Computed values

With r2SCAN, we obtain for PdRb₂H₄ in P4₂/mnm, no. 136 an avg. Bader charge (Rb) of 0.82 e, an avg. Bader charge (Pd) of -0.09 e and an avg. Bader charge (H) of -0.39 e. With r2SCAN+rVV10, we obtain for TiCs₂Br₄Cl₂ in C2/m, no. 12 a closest Ti–Cl contact distance of 2.34 Å, a closest Ti–Br contact distance of 2.52 Å and a closest Cs–Br contact distance of 3.64 Å. Calculations on CuBa₂TeO₆ in I4/mmm, no. 139 with r2SCAN yield a m_e* in the ab plane of 1.6 mₑ and an effective electron mass in the c direction of 9.4 mₑ. Calculations on Ni2Ge3O8 in C2/m with r2SCAN+U shifted to the HSE06 gap yield a refractive index at 589 nm in a direction 32° from the a axis of 1.93, a RI at 589 nm (24° from the c axis) of 1.94 and a refractive index n along [010] at λ = 589 nm of 1.96. Calculations on AuAgSr₂Sb₂ in P-6m2, no. 187 with r2SCAN+rVV10 yield a small-sphere absorption in water over the 400–700 nm range of 11 μm²/μm³ and a small-sphere absorption in water over the 700–1350 nm range of 1.5 μm²/μm³. Calculations on Ca6RuO8 in Fm-3m with r2SCAN yield a band gap pressure coefficient of -7.9 meV/GPa, a calculated band-gap deformation potential dE_g/d ln V of 0.89 eV, a calculated direct band gap deformation potential ∂E_g,dir/∂ln V of 0.78 eV, a relative change in magnetic moment per unit volumetric strain, (dM/M)/(dV/V) of 0.06 and an incompressibility K of 113 GPa. With r2SCAN, we obtain for NiCo₃ in P2₁/m, no. 11 a second-order elastic constant C11 of 385 GPa, a second-order elastic constant C12 of 125 GPa, a second-order elastic constant C13 of 174 GPa, a second-order elastic constant C22 of 437 GPa, a second-order elastic constant C23 of 130 GPa and a second-order elastic constant C33 of 374 GPa. Calculations on AlPt₂O₆ in Pnnm, no. 58 with r2SCAN yield a volume per atom of 10 A^3/atom.